{"compound": "tetragonal HfMnCo2Ir2Al2", "space_group": "#115", "method": "r²SCAN", "DOS at EF with SOC [per eV per atom]": 0.18, "spin-orbit-corrected cohesive energy E_coh [eV per atom]": 5.55}
{"compound": "tetragonal Mg5Zn2Sn", "space_group": "#140", "method": "r²SCAN", "DOS at EF with SOC [per eV per atom]": 0.37}